Simulation summary

InGaZnO₄ (amorphous, quench rate = 270 K/ps), In atom (neighbours O at 2.10, 2.11, 2.12 and 2.27 Å; nearest metal In at 2.92 Å; 1.49 Å from the defect) at an O vacancy (charge +1; the missing O was bonded to 3 In and 1 Ga; nearest metals In at 1.5 Å, In at 2.1 Å, In at 2.4 Å, Ga at 2.8 Å and In at 3.6 Å) | LAK on r2SCAN geometries (remark: not checked against measurements; a learned potential made the glass; the isotropic part lacks core polarization; this form is never the stable one in HSE06) | A_iso(¹¹⁵In) 1015 MHz | ¹¹⁵In hyperfine coupling tensor principal component (smallest in magnitude) 978 MHz | ¹¹⁵In A-tensor principal value (middle by absolute value) 986 MHz | ¹¹⁵In hyperfine coupling tensor principal component (largest in magnitude) 1080 MHz